FeB-type MnB, -1% uniaxial deformation along [100] by DFT-PBE => longest Mn–neighbour distance in the first coordination sphere 2.230 Å, strain averaged over the two transverse directions 0.253 %